DFT results

Compound	Case	Method	Remark	Result
CCHCHC(C)C* → CCHCHCC* + C* on Ru(10-15)	-	RPBE//rev-vdW-DF2	not checked against measurements	ΔE of reaction with adsorbates at infinite separation -0.97 eV
the reaction N2H4* → 2 NH2* on Mo(110) precovered with 2.7 CH2CHCH2 per nm²	1.12 nm² cell	RPBE//rev-vdW-DF2	not checked against measurements	ΔE of reaction with adsorbates at infinite separation -2.91 eV
the reaction CH2CHCH* → CHCHCH* + H* on Al-terminated θ-CuAl2(001)	-	optB88-vdW//rev-vdW-DF2	not checked against measurements	ΔE of reaction with adsorbates at infinite separation 0.14 eV
C2H5* → CH3* + CH2* on Ni/Si-terminated NiSi(111)	-	rev-vdW-DF2	not checked against measurements	ΔE of reaction with adsorbates at infinite separation -0.32 eV
amorphous SiO2 with 4.1 OH per 100 Å² of surface	reaction O-H* + Ru(tmm)(CO)3 → O-Ru(CO)3(tmm·H)* (Ru(tmm)(CO)3 = tricarbonyl(trimethylenemethane)ruthenium) at a full inhibitor layer of CF3COOH (bound by CF3COOH + OH* → C2O2F3* + H2O; 3.4 per nm²), less one molecule per cell,, 1.45 nm² cell	HSE06-D3(BJ)//r²SCAN+rVV10	not checked against measurements; one patch of a glass that a learned potential made; the slab has a lower form	ΔE, separated reactants → adsorbed products -0.18 eV
surface decomposition of SiH3N(CH3)2* to SiH2N(CH3)2* + H* on the Si termination of tetragonal-phase WSi2(112)	-	RPBE//rev-vdW-DF2	not checked against measurements	ΔE of reaction with adsorbates at infinite separation -1.12 eV
AlN(0001) with 0.75 ML OH and 0.25 ML H2O on the top-layer Al sites	etch step *Al + *OH + HF(g) + H2O(g) → *Al-F + H2O(g) + H2O(g) (HF turning OH into H2O, with H2O as the proton's relay), 1.00 nm² cell	rev-vdW-DF2//r²SCAN+rVV10	not checked against measurements; other bonds change too; the polar slab has an unscreened field; the surface is metastable, as it has a lower form	reaction energy from separated reactants to separated products -0.39 eV; reaction energy ΔEr (free reactants to adsorbed products, desorption excluded) -1.57 eV; ΔE_des for removal of both gas-phase products 1.18 eV
step in which adsorbed CH3CHO and adsorbed O react to give adsorbed CH3CO and adsorbed OH on W(110)	-	RPBE//rev-vdW-DF2	not checked against measurements	ΔE of reaction with adsorbates at infinite separation 0.63 eV
a-Si3N4 surface bearing 4.3 NH2 groups and 4.3 NH groups per nm²	reaction [C2H3O2]* + HfCp(NMe2)3 → NMe2* + [C2H3O2]Hf(C5H5)(NMe2)2 (HfCp(NMe2)3 = (cyclopentadienyl)tris(dimethylamido)hafnium) at a full inhibitor layer of acetic acid (bound by AcOH + NH2* → C2H3O2* + NH3; 4.3 per nm²), 1.16 nm² cell	ωB97M-V//r²SCAN+rVV10	not checked against measurements; its edge-sharing tetrahedra may be unusually reactive; one patch of a glass that a learned potential made; the slab has a lower form	ΔE, separated reactants → adsorbed products -1.13 eV; reaction energy from the separated reactants to the separated products -0.75 eV
amorphous Ta2O5 with 4.7×10¹⁴ OH/cm²	reaction O-H* + AlMe2Cl → O-AlMeCl* + CH4 (first ligand exchange), 1.27 nm² cell	ωB97M-V//r²SCAN+rVV10	not checked against measurements; one patch of a glass that a learned potential made	reaction energy from separated reactants to separated products -2.97 eV; reaction energy at the most stable site found, from separated reactants to separated products -3.40 eV; E(adsorbed products) − E(separated reactants), before desorption -2.27 eV
the reaction SiH2N(C(CH3)(NCH3))(CH3)* → Me-amd* + SiH2* on Si-terminated CoSi2(111)	Me-amd: N,N'-dimethylacetamidinate	RPBE//rev-vdW-DF2	not checked against measurements	ΔE of reaction with adsorbates at infinite separation 0.24 eV
the reaction CCHCH2CCCH2CH2CHO* + O* → CCHCH2CCCH2CH2CO* + OH* on Ir(211)	-	RPBE//rev-vdW-DF2	not checked against measurements	ΔE of reaction with adsorbates at infinite separation -0.53 eV
amorphous InGaZnO4 with 6.9×10¹⁴ OH/cm²	reaction O-H* + O-Sn(NMe2)3* → (O)2Sn(NMe2)2* + HNMe2 (later ligand exchange; following O-H* + Sn(NMe2)4 → O-Sn(NMe2)3* + HNMe2; the grafted Sn is bonded to two O of the surface), 1.16 nm² cell	RPBE//r²SCAN+rVV10	not checked against measurements; one patch of a glass that a learned potential made	reaction energy to the separated products at the best site found 0.14 eV
cyclo[C(CH2CH3)CH2CH2CH2CH2]* ⟶ cyclo[C(CH2CH3)CH2CH2CH2CH]* + H* on RuAl(100) with Al termination	-	optB88-vdW//rev-vdW-DF2	not checked against measurements	ΔE of reaction with adsorbates at infinite separation 0.11 eV
reaction Me-amd* → CH3NC(CH2)NCH3* + H* on Si-terminated NiSi2(111)	Me-amd: N,N'-dimethylacetamidinate	r²SCAN+rVV10//rev-vdW-DF2	not checked against measurements	ΔE of reaction with adsorbates at infinite separation 0.14 eV
elementary step Si2H6(ads) + F(ads) → SiH3SiH2(ads) + HF(ads) on C54-TiSi2(111) with Si termination	-	RPBE//rev-vdW-DF2	not checked against measurements	ΔE of reaction with adsorbates at infinite separation 0.73 eV
SiO2 (amorphous, Si:OH = 6:1, model formula Si36O75H6)	reaction Si-O + NH3 → Si-NH2 + H-O of one molecule with one Si-O bond, mean over 3 typical bonds	PBE0-D3(BJ) on r²SCAN+rVV10 geometries	the same calculation in r2SCAN+rVV10 missed its lab check on reaction energies; the glass is a bond-switching model	E(product) − E(empty glass) − E(free molecule) 0.92 eV
clean (100) surface of TiN	reaction Ru(tmm)(CO)3 → Ru(tmm)(CO)2* + CO* (Ru(tmm)(CO)3 = tricarbonyl(trimethylenemethane)ruthenium) at a full inhibitor layer of ethanethiol (bound by EtSH → C2H5S* + ½ H2; 5.0 per nm²), 1.78 nm² cell	rev-vdW-DF2//r²SCAN+rVV10	not checked against measurements	ΔE, separated reactants → adsorbed products 1.23 eV
amorphous TiO2 with 4.1 OH per 100 Å² of surface	reaction MoCl5 → MoCl4* + Cl* at a full inhibitor layer of ethanol (bound by EtOH + OH* → C2H5O* + H2O; 4.1 per nm²), less one molecule per cell,, 1.46 nm² cell	optB88-vdW//r²SCAN+rVV10	not checked against measurements; one patch of a glass that a learned potential made	ΔE, separated reactants → adsorbed products -2.07 eV
bare Co(0001)	reaction [C5H7O2]* + HfCl4 → Cl* + [C5H7O2]HfCl3* at a full inhibitor layer of acetylacetone (enol) (bound by Hacac → C5H7O2* + ½ H2; 2.7 per nm²), less one molecule per cell,, 1.47 nm² cell	optB88-vdW//r²SCAN+rVV10	not checked against measurements	ΔE, separated reactants → adsorbed products -2.04 eV
TaBr5* + SiI3* → TaBr4* + SiBrI3* step on the (10-12) surface of TaSi2 with Si termination	-	r²SCAN+rVV10//rev-vdW-DF2	this method puts whole depositions too far uphill	ΔE of reaction with adsorbates at infinite separation 0.61 eV
reaction Mo(CH3C(CH2)(CH3)N)((CH3)3CN)* → Mo((CH3)3CN)* + CH3C(CH2)(CH3)N* on Si-terminated hexagonal MoSi2(10-11)	-	rev-vdW-DF2	this method puts whole depositions too far uphill	ΔE of reaction with adsorbates at infinite separation 0.12 eV
amorphous HfO2 with 6.7 OH per 100 Å² of surface	reaction O-H* + MoO2Cl2 → O-MoOCl2(OH)*, 1.19 nm² cell	rev-vdW-DF2//r²SCAN+rVV10	not checked against measurements; one patch of a glass that a learned potential made	ΔE, separated reactants → adsorbed products -1.26 eV
dissociation of adsorbed Mo(OH)Cl4 into adsorbed MoCl4 and OH on the Si-terminated Mo3Si(110) surface	-	rev-vdW-DF2	this method puts whole depositions too far uphill	ΔE of reaction with adsorbates at infinite separation -0.16 eV